First-principles data

At the transition-state theory on RPBE//r2SCAN+rVV10 level, the reaction SiHCl3(g) → SiCl3* + H* (dissociative adsorption) at neighbouring atoms of two dimers in one row (bare Si and bare Si) on clean silicon (001) surface with a 2×1 reconstruction (periodic surface cell, 2.36 nm²) (remark: r2SCAN+rVV10 missed its lab check on barriers; the path was followed in a higher electronic state) shows a log10 of the number of barrier crossings per second per free site from the gas at 1 Torr, 400 °C of -2.8, a log10 of the number of barrier crossings per second per free site from the gas at 1 Torr, 600 °C of -1.8, a log10 of the number of barrier crossings per second per free site from the gas at 1 Torr, 800 °C of -1.1 and a log10 of the number of barrier crossings per second per free site from the gas at 1 Torr, 1000 °C of -0.6.